DFT results

about 10 Å of melt-quenched W2C sandwiched between fcc Rh(111) contacts, the lowest in energy of 3 small samples, listed from the bottom up, close-packed rows parallel, the two leads aligned by r2SCAN meta-GGA (remark: a learned potential made the glass) -> net Bader charge per unit area of the lower Rh -4.1 e/nm², net Bader charge per unit area of the W2C 7.0 e/nm², electrons lost per unit area by the upper Rh (Bader analysis, negative if gained) -2.9 e/nm²
Pt [Fm-3m], Pt vacancy at the coherent twin boundary on (111) by PBEsol on r2SCAN geometries (remark: not checked against measurements) -> segregation energy at the site closest to the fault plane (negative = bound) 0.061 eV, minimum segregation energy among sites near the fault, negative if attractive -0.029 eV
Al6Re [Cmcm], rhenium monovacancy by RPBE + transition-state theory with r2SCAN vibrations (remark: the same calculation in r2SCAN missed its lab check on diffusion in compounds; a lower path may exist; may not be converged with the cell's size) -> lg D of the migrating defect in the [100] direction (a axis), D in cm² s⁻¹, 300 °C -35.4
[Ti(OH)4(H2O)2](aq) + NH3 ⇌ [Ti(NH3)(OH)4](aq) + 2 H2O by r2SCAN-D4/SMD//B3LYP-D4 with 12 explicit outer waters (remark: not checked against measurements, and ωB97M-V/SMD's mean absolute error on binding constants is 1.8 log units) -> decadic logarithm of Keq at 25 °C 2.6
clean Si(001)-2×1, neutral Sn atom on Si's site, 2.36 nm² cell by RPBE//r2SCAN+rVV10 (remark: r2SCAN+rVV10 missed its lab check) -> energy of the atom in the outermost layer relative to the ninth layer -1.10 eV, segregation energy from layer 9 to layer 2, negative if favorable -0.34 eV, segregation energy from the ninth to the third atomic layer (between the dimer rows), negative if favourable -0.34 eV, energy change on moving the atom from the ninth to the third layer, beneath a dimer row -0.15 eV, E(layer 4, between dimer rows) − E(layer 9) -0.25 eV, layer-9-to-layer-4 segregation energy, beneath-dimer-row position, negative values favour segregation 0.09 eV
gaseous Ti(NEtMe)⁺, triplet, rearranged, cation of: (ethylmethylamido)titanium by ωB97X-D3(BJ) -> Ti partial atomic charge (Hirshfeld) 0.79 e, Hirshfeld atomic spin population of titanium 1.95
CHCHO* fragmentation step giving HCO* + CH* on an Ni(111) slab by optB88-vdW//rev-vdW-DF2 (remark: not checked against measurements) -> reaction energy at infinite separation of the adsorbed species 0.11 eV
gaseous AlCl(NMe2)2, name: chlorobis(dimethylamido)aluminium by PBE0-D3(BJ)//ωB97X-D3(BJ) -> IE_v 7.84 eV
hydroxylated α-cristobalite SiO2(101) (single silanols, 4.9 OH/nm²), Al atom (in C2H6AlO; bonded to O and C, and to 2 O of the surface) of the adsorbed product of the step O-AlEt2* + H2O → O-AlEt(OH)* + C2H6 (earlier: AlEt3 monomer binds at O-H and loses Et as C2H6), coverage 0.61 per nm² by r2SCAN+rVV10 (remark: the product may have lower forms) -> aluminum–oxygen bond length 1.74 Å, aluminum–carbon bond length 1.95 Å, d_min(Al_ads–O_surf) 1.73 Å, longest adsorbate–surface Al–O bond 1.99 Å, Δz above the uppermost heavy atom of the adsorbate-free surface 0.9 Å
solid-state Ru(GeCl3)2(CO)4, molecular crystal, space group P21, 4 formula units per primitive cell by r2SCAN+rVV10//rev-vdW-DF2 (remark: the same calculation in rev-vdW-DF2 missed its lab check on differences between like compounds) -> sublimation energy excluding zero-point and thermal contributions 114.1 kJ mol⁻¹, approximate solid-to-gas enthalpy change at 298 K (static energy change − 2RT) 109.2 kJ mol⁻¹
the gas-phase reaction Hf(CH3O)(MeCp)2(CH3) + Si(OH)(NH2)3 → Hf(OSi(NH2)3)(CH3O)(MeCp)(CH3) + MeCpH, second reactant: a molecular model of a silanol on nitride; surface modeled: silicon nitride; MeCpH: 1-methylcyclopentadiene by ωB97X-D3(BJ) -> length of the reacting Hf–C bond in the first reactant 2.50 Å, Mayer bond order of the reacting Hf-C bond in the first reactant 1.63, Hirshfeld charge of Hf in the first reactant 0.56 e, second reactant's reacting H–O bond length 0.96 Å, Mayer bond index for the H-O bond that reacts in the second reactant 0.94
Zr4Al3 [P6/mmm], zirconium interstitial by r2SCAN + transition-state theory with r2SCAN vibrations (remark: this method missed its lab check on diffusion in compounds; its lowest form is Zr on Al's site plus Al interstitial; a lower path may exist) -> lg D of the migrating defect in the [001] direction (c axis), D in cm² s⁻¹, 300 °C -8.9
monoclinic ZrO2 [P21/c], vacancy of Zr, charge -3, spin 1/2, about C1 symmetry, nucleus: Zr with 7 O at 2.06 to 2.28 Å, 4.08 Å from the atom with the most spin by r2SCAN on HSE06 geometries (remark: this charge is never the stable one) -> quadrupolar coupling constant of ⁹¹Zr -22.4 MHz, atomic spin population (Voronoi partitioning) 0.007 electrons
half-OH, half-H terminated Si(100)-(2×1) surface (one of each per dimer, every OH on the same side of the row) with F in place of 3.4 OH per nm², 1.18 nm² cell by RPBE//r2SCAN+rVV10 (remark: r2SCAN+rVV10 missed its lab check on level shifts) -> surface-modification-induced change in vacuum level relative to the electrostatic potential at the slab center 1.02 eV
single gas-phase pair of neutral H and Ga atoms, lowest electronic state found, classical scattering by the repulsive part of the potential, H striking Ga at rest, by laboratory energy by scalar-relativistic r2SCAN (remark: not checked against measurements) -> −(1/N)(dE/dx)_n at E = 101 eV 2.29 eV Å², −(1/N)(dE/dx)_n at E = 304 eV 3.06 eV Å², −(1/N)(dE/dx)_n at E = 1014 eV 3.70 eV Å², −(1/N)(dE/dx)_n at E = 3043 eV 3.44 eV Å²
adlayer of atomic Si on Si-terminated tetragonal WSi2(112), 1.24 nm² cell by rev-vdW-DF2 (remark: the surface itself rearranges; lies above a mixture of thinner and denser layers in rev-vdW-DF2) -> work function for an areal density of 9.6 adsorbates per nm² 4.85 eV, Bader net charge per adsorbed species (mean) at 9.6/nm² 0.05 e